With PBEsol, we obtain for Ag4HF3 [Pm-3m, No. 221] (remark: without LO-TO splitting) a highest optical phonon frequency at Γ of 278 cm⁻¹. Calculations on ordered AlAs0.8Sb0.2 [Imm2, No. 44] with PET-MAD-S 1.6 (machine-learned potential) (remark: without LO-TO splitting) yield a highest optical phonon frequency at Γ of 369 cm⁻¹. Calculations on CuFe2Sc3 [P4/mmm, No. 123] with MACE-MPA-0 (machine-learned potential) (remark: without LO-TO splitting) yield a highest optical phonon frequency at Γ of 202 cm⁻¹. Calculations on MoTiSi2C4 [P3m1, No. 156] with MACE-MPA-0 (machine-learned potential) (remark: without LO-TO splitting) yield a highest optical phonon frequency at Γ of 725 cm⁻¹.